First-principles data

* amorphous In-Zn oxide (In:Zn = 1:2), O atom (bonded to 1 In and 2 Zn; 3.84 Å from the defect) at interstitial H (charge -1; as H on metal; nearest metals Zn at 1.6 Å, In at 1.8 Å, Zn at 2.4 Å, Zn at 2.9 Å and Zn at 3.1 Å): LAK on r²SCAN geometries (remark: such values missed their lab check; a learned potential made the glass; usually not the lowest form at this charge) quadrupole coupling C_Q of ¹⁷O 5.10 MHz
* cerium-doped ZrO₂, antipolar orthorhombic phase (Pbca), dopant concentration 12.5% of cation sites, 0% biaxial strain relative to the polar phase's (111) plane, lowest-energy orientation for this phase, one Zr₂₈Ce₄O₆₄ SQS cell: r²SCAN+rVV10 (remark: not checked against measurements) shortest edge of the pseudocubic cell 5.102 Å, middle edge of the pseudocubic cell 5.142 Å, longest edge of the pseudocubic cell 5.297 Å
* bare monoclinic HfO2(001), C atom (bonded to 3 H and C; 1.9 Å above the adsorbate-free surface's top heavy atom) of intact adsorbed AlEt3, coverage 0.95 per nm²: PBEsol ΔSCF on r²SCAN+rVV10 geometries (remark: not checked against measurements; the surface is metastable, as it has a lower form; at best metastable, as a reacted form is lower) core-level C 1s binding-energy shift (relative to C bonded to 3 H and C in gaseous AlEt3) -0.09 eV
* the gas-phase dissociation Sc(vinyl)3 → Sc(vinyl)2 + C2H3: B2GP-PLYP-D3(BJ)//ωB97X-D3(BJ) (remark: not checked against measurements) bond dissociation energy at 0 K 3.69 eV
* La₂Hf₂O₇ in the amorphous state, reaction La-O + NH3 → La-NH2 + H-O of one molecule with one La-O bond, for one 2.57 Å La–O linkage taken as typical, its attacked La having 6 bonds to O and its outgoing O bridging 4 La at 97°, 98° and 146° to the linkage: r²SCAN on r²SCAN+rVV10 geometries (remark: barely checked against measurements; a learned potential made the glass; other bonds change too; probably about 0.2 eV too low, to judge by coupled cluster on molecules; the search is unsure in glasses with a metal; the attacked bond doesn't fully break; a higher saddle may lie on the way) transition-state energy (relative to the free gas and the empty glass) 2.01 eV
* bare (0001) facet of β-phase Si₃N₄, band of the umbrella of CH3 bonded to N (mixed with the antisymmetric deformation of CH3 bonded to N; one mode per cell) at the reacting site after the step SiMe3(NMe2) → SiMe3* + NMe2*, 1.5 nm² supercell: r²SCAN+rVV10 (remark: the product may have lower forms) share of the named motion in the band 56 %
* InGaZnO₄ in the amorphous state, Zn atom (bonded to 5 O; 3.21 Å from the defect) at an O vacancy holding one H (charge -1; as H on metal; the missing O was bonded to 1 In, 2 Ga and 1 Zn; nearest metals Ga at 1.5 Å, Zn at 1.7 Å, In at 2.4 Å, Ga at 2.5 Å and Ga at 2.9 Å): HSE06 on r²SCAN geometries (remark: such values missed their lab check; a learned potential made the glass; it may ionize in a larger cell; metals trap two of the electrons, and in HSE06 such forms are almost never as stable as charge +1) quadrupole coupling C_Q of ⁶⁷Zn 17.1 MHz
* ZrSiO₄ (zirconium(IV) silicate) [I4₁/amd], complex formed by lanthanum on the zirconium site and a hydrogen interstitial defect (La_Zr–Hᵢ), charge -1, spin 1/2, about C1 symmetry, nucleus: O with 1 Si at 1.60 Å and 2 Zr at 2.15 to 2.20 Å, 2.15 Å from the atom with the most spin: HSE06 (remark: this charge is never the stable one; the sign means little, as η is near 1) quadrupole coupling eQVzz/h of ¹⁷O -2.73 MHz, field-gradient asymmetry η 0.96
* Rh (elemental rhodium) [Fm-3m], tin atoms randomly occupying rhodium lattice sites, 12.0 defects per 100 lattice sites: r²SCAN on PBEsol geometries density of states at the Fermi level 1.1 states/(eV atom)
* HfSiO4 [I41/amd], P on Si's site next to a vacancy of Si, charge -3, atom: Si with 6 O at 1.79 to 1.81 Å, part of the defect: HSE06 ΔSCF on r²SCAN geometries (remark: such values missed their lab check; the frozen core may make Si's shifts 10 to 20% too large) core-level Si 2p binding-energy shift (relative to the perfect crystal) -0.91 eV
* Mo(110) (clean), band of the symmetric Mo-F stretch of F bonded to three Mo (3 modes per cell) at the reacting site after the step WF4* → WF3* + F* (earlier: WF6 dissociates at its bond to F, then the fragment gives F to the face), 1.1 nm² supercell: r²SCAN+rVV10 (remark: such values missed their lab check in r2SCAN+rVV10; the product may have lower forms) harmonic wavenumber (intensity-weighted mean) 428 cm-1
* α-cristobalite SiO₂(101) surface with 4.9 single silanol groups per nm², S atom (in Cl3HSW; bonded to H and W) of the adsorbed product of the step O-WCl4* + H2S → O-WCl3(SH)* + HCl (earlier: WCl5 binds at O-H and loses Cl as HCl), coverage = 0.61/nm2: PBEsol ΔSCF on r²SCAN+rVV10 geometries (remark: not checked against measurements; the product may have lower forms) core-level S 2p3/2 binding-energy shift (relative to S bonded to 2 H in gaseous H2S) -1.13 eV